Calculated properties

| compound | symmetry | case | theory | remark | result |
|---|---|---|---|---|---|
| Si(100)-(2×1), with one OH and one H on each dimer, and every OH on the same side of the row | - | MoO2Cl2 adsorbed, 1.18 nm² cell | r²SCAN+rVV10 | not checked against measurements | molecular E_ads, negative for exothermic adsorption -0.95 eV |
| O adatom on clean Ni(100) | - | coverage of 1.04 × 10¹⁴ cm⁻² | r²SCAN+rVV10 | this method missed its lab check | electronic adsorption energy ΔE_ads, exothermic negative -5.92 eV; E_ads (vs. ½ O2) -3.08 eV |
| gaseous Hhfac | - | name: hexafluoroacetylacetone (enol) | ωB97M-V//ωB97X-D3(BJ) | - | C 2p AO contribution to the ionized MO (vertical ionization) 59 %; O 2p AO contribution to the ionized MO (vertical ionization) 36 %; hole-orbital RMS radius (vertical ionisation) 1.6 Å |
| NiSi | Pnma | substrate-free layer, 0.84 nm thick, parallel to the (001) plane, 12-atomic-layer slab, both surfaces Si-terminated, unrelaxed spacing of 0.59 Å to the subsurface Ni layer, ordered F adlayer (5.9 atoms/nm²) on the top surface, T = 300 K, transport along [010] | RPBE on rescaled r²SCAN geometries | not checked against measurements | ballistic Landauer conductance per unit width at μ − E_F = -0.2 eV 6.05 G₀/nm; ballistic Landauer conductance per unit width at μ − E_F = -0.1 eV 6.30 G₀/nm; ballistic Landauer conductance per unit width at μ − E_F = +0.1 eV 6.15 G₀/nm; ballistic Landauer conductance per unit width at μ − E_F = +0.2 eV 6.43 G₀/nm |
| TiAl | P4/mmm | substrate-free layer, 0.69 nm thick, parallel to the (111) plane, 3 atomic layers thick, transport along [1-10] at 300 K, indices refer to the four-atom unit cell | r2SCAN meta-GGA | not checked against measurements; magnetic here, unlike the bulk, perhaps spuriously; functionals differ widely on its moments | ballistic electrical conductance per unit transverse length 3.37 G₀/nm; conductance per unit cross-section in the ballistic limit 0.377 ×10¹⁵ S/m²; per-area ballistic conductance ratio (G/A)/(G/A)_bulk 0.448; conductivity normalised by its bulk value at the same constant τ 0.319; majority-spin ballistic conductance fraction G_maj/(G_maj + G_min) 57 % |
| methylated amorphous SiO2 (a model of SiOCH), with 2.8 Si-CH3 and 1.4 OH per nm² | - | tricarbonyl(2,3-dimethylbutadiene)ruthenium adsorbed on a full inhibitor layer of bis(dimethylamino)dimethylsilane (bound by SiMe2(NMe2)2 + H* → SiC4H12N* + C2H7N; 0.7 per nm²), 1.45 nm² cell | HSE06-D3(BJ)//r²SCAN+rVV10 | not checked against measurements; one patch of a glass that a learned potential made; the slab may have a lower form | molecular E_ads, negative for exothermic adsorption -0.67 eV |
| oxidation of the Ge–Si bond in the SiGe cluster model GeH(GeH3)2-SiH3 by HO2⁻ in water | - | extra explicit H2O: 3, etchant: 1 mol/L, path: alternative to lowest found, mechanism: multistep oxidation | r²SCAN-D4/SMD//B3LYP-D4 | this method missed its lab check; ωB97M-V's barriers for Ge and SiGe are far above those from measured etch rates | maximum Gibbs energy rise from the reactants or any minimum to a later transition state at 25 °C 31.5 kJ/mol |
| Ar–Cd pair (neutral atoms, isolated) | - | in the lowest electronic state located | scalar-relativistic r²SCAN | the basis may hold a barely bound electron too tightly | HOMO energy at 0.45 Å -0.72 eV |
| AuAl | P21/m | Au-rich by 0.2 at.%, β = 92° | r²SCAN + dilute-defect thermodynamics | this method missed its lab check on diffusion in compounds | effective activation energy at 300 °C of diffusion by the Al vacancy, formation plus migration (across (001)) 1.13 eV; effective activation energy at 300 °C of diffusion by the Au interstitial, formation plus migration (across (001)) 2.33 eV |
| unsupported 8-cation-layer (111) slab cleaved from ferroelectric o-HfO2 (Pca21) | - | polar axis [001], positive face: F⁻ added, negative face: O → F, 1 each per 45 Å² | r²SCAN+rVV10 | not checked against measurements | mean nearest-neighbor cation–anion distance in cation layer 7 from the polarization's positive face 2.130 Å; mean nearest-neighbor cation–anion distance in cation layer 8 from the polarization's positive face 2.105 Å |
| amorphous InGaZnO4 | - | 24 Ga atoms, quenched structure 2, no defects | r²SCAN with semicore states | such values missed their lab check; a learned potential made the glass | mean absolute C_Q(⁷¹Ga) (all sites) 19.5 MHz; average absolute ⁷¹Ga NQCC (C_Q) across the 17 sites bonded to 4 O atoms 19.8 MHz; average absolute ⁷¹Ga NQCC (C_Q) across the 7 sites bonded to 5 O atoms 18.9 MHz |
| CH3NCH2(ads) → CH3N(ads) + CH2(ads) on CoSi2(111) with Si termination | - | - | harmonic transition-state theory on RPBE//rev-vdW-DF2 | - | log10 k_fwd (s⁻¹) at 200 °C 3.2; log10 k_fwd (s⁻¹) at 300 °C 5.0; log10 k_fwd (s⁻¹) at 400 °C 6.3; common logarithm of the rate constant of the back reaction in s⁻¹ per site, at 300 °C and unit coverages 4.4; log10 of the reaction probability per gas-surface collision at 300 °C -9.2 |
| *SiHN(CH3)2 → *SiN(CH3)2 + *H over Mo(110) | - | - | optB88-vdW//rev-vdW-DF2 | the same calculation in rev-vdW-DF2 missed its lab check | activation energy from the adsorbed reactant 0.03 eV |
| amorphous indium-zinc oxide (5:1 In:Zn) | - | In atom (bonded to 6 O; 3.79 Å from the defect) at an O vacancy holding two H (charge 0; as two H on metals; the missing O was bonded to 3 In; nearest metals In at 2.0 Å, In at 2.1 Å, In at 2.3 Å, In at 2.8 Å and In at 3.3 Å) | HSE06 on r²SCAN geometries | such values missed their lab check, which had only other elements; a learned potential made the glass | C_Q(¹¹⁵In) 221 MHz |
| gas-phase reaction TaF4(NEt2) → TaF4 + NEt2 | - | - | a collision-limit estimate on ωB97M-V//PBE0-D3(BJ) | not checked against measurements | log10 of the upper-bound first-order rate constant (s⁻¹) in the high-pressure limit at 200 °C -19.0; log10 of the upper-bound first-order rate constant (s⁻¹) in the high-pressure limit at 300 °C -12.2; log10 of the upper-bound first-order rate constant (s⁻¹) in the high-pressure limit at 400 °C -7.5 |
| gas-phase dissociation InMe2(CF3)⁺ → InMe2⁺ + CF3 | - | - | ωB97M-V//ωB97X-D3(BJ) | not checked against measurements | ΔE of dissociation at 0 K 0.18 eV |